Simulation summary

Crystal; System; Method; Ce–O nearest-neighbour bond length for charge +2 [Å]; off-center distance of the Ce dopant, charge state +2 [Å]; Ce–O nearest-neighbour bond length for charge +1 [Å]; off-center distance of the Ce dopant, charge state +1 [Å]
zincite (ZnO); Ce_Zn defect; DD-RSH-CAM; 2.07; 0.10; 2.19; 0.04